DFT results

rVV10 predicts that ZrHf₂Se₂Te₄ (P3m1) has a bulk modulus of 30 GPa.

HSE06+D3(BJ) gives SnNb₂Se₆ (P-3m1) a bulk modulus of 52 GPa.

HSEsol gives ordered Ba₀.₅Ca₀.₅ZnAl (P-3m1) a bulk modulus of 45 GPa.

HISS+SOC gives SrMgAg2In2 (P-3m1) a bulk modulus of 46 GPa.

DFT (PBEsol) predicts that Y3InN (Pm-3m) has a bulk modulus of 94 GPa.

SevenNet-0 (machine-learned potential) gives AlLu₂CaO (P4/mmm) a bulk modulus of 87 GPa.

DFT (PBEsol) gives La₃Rb₃S₃Te₂Se (Cm) a bulk modulus of 34 GPa.

DFT (PBEsol) gives BaCoCuP2 (I-4m2) a bulk modulus of 82 GPa.